Simulation summary

MgZr₃Rh₄ (R-3m)
functional: vdW-DF-cx
N(E) within ~0.2 eV of E_F: 0.849 states/eV per atom

VCr₈ (I4/mmm), (110) surface, 12.0 Å thick film
functional: DFT (PBEsol)
N(E) within ~0.2 eV of E_F: 0.782 states/eV per atom

Hf₂CuGe (P2₁/m), (100) surface, 9.9 Å thick film
functional: DFT (PBEsol)
N(E) within ~0.2 eV of E_F: 0.578 states/eV per atom

ZrTi₃V₂C₆ (C2/m), (100) surface, 13.7 Å thick film
functional: DFT (PBEsol)
N(E) within ~0.2 eV of E_F: 0.434 states/eV per atom

Nb6NiCu (I4/mmm), (100) surface, 6.9 Å film
functional: r²SCAN+rVV10
N(E) within ~0.2 eV of E_F: 1.087 states/eV per atom

TaTe₂ (R3m)
functional: HSE03+SOC
N(E) within ~0.2 eV of E_F: 0.581 states/eV per atom
Fermi-surface average of v_F: 3.572 10⁵ m/s

W₅Ir₄Ni (P4/mmm), (110) surface, 7.7 Å thick film
functional: DFT (PBEsol)
N(E) within ~0.2 eV of E_F: 0.856 states/eV per atom

SrPdRuGe2 (I-4m2)
functional: r2SCAN meta-GGA
N(E) within ~0.2 eV of E_F: 0.311 states/eV per atom

V₃Ru₄Zn (R-3m), (11-20) surface, 4.2 Å thick film
functional: WC
N(E) within ~0.2 eV of E_F: 0.961 states/eV per atom

WPt₅ (R32), (10-10) surface, 5.5 Å thick film
functional: HSE06 hybrid DFT
N(E) within ~0.2 eV of E_F: 0.534 states/eV per atom

Sr3Al2Sn2 (Immm)
functional: r²SCAN+SOC
N(E) within ~0.2 eV of E_F: 0.272 states/eV per atom

AuAg₂In (I-4m2), (100) surface, 8.3 Å thick film
functional: HSE06 hybrid DFT
remark: doubtful
N(E) within ~0.2 eV of E_F: 0.271 states/eV per atom